| crystal | symmetry | functional | result | experiment |
|---|---|---|---|---|
| PdAs2O6 | P-31m | DFT (r2SCAN) | E_f -1.09 eV/atom | - |
| SrMnSi2O6 | Imm2, #44 | r2SCAN+U | E_f -2.73 eV/atom | - |
| LiMnVO4 | Cmcm, #63 | r2SCAN+U | net magnetization 0.00 μB per atom | - |
| Cs2AgGaBr6 | P-3m1 | HSEsol | net magnetization 0.00 μB per atom | - |
| barium pyrosulfate | Imm2, #44 | hybrid DFT (HSE06) | calculated energy band gap 6.86 eV | - |
| 1T-iridium ditelluride | - | r2SCAN+D4 | crystallographic density Dx 10.14 g/cm³; energy relative to the most stable decomposition products 39 meV/atom; total DOS at the Fermi energy 0.57 per eV per atom | density = 10.3 g/cm³ (X-ray density) |
| Rb2LiTlF6 | Fm-3m, #225 | DFT (r2SCAN) | bulk elastic modulus 46 GPa | - |
| Li2VO2 | P-3m1, #164 | hybrid DFT (HSE06) | volume 8.7 Å3/atom | - |